Simulation summary

HSE run on CaMg3Si4O12 (C2) finished: theoretical VBM–CBM gap = 6.78 eV
evGW0 run on AgP2 (P21/c) finished: theoretical VBM–CBM gap = 1.22 eV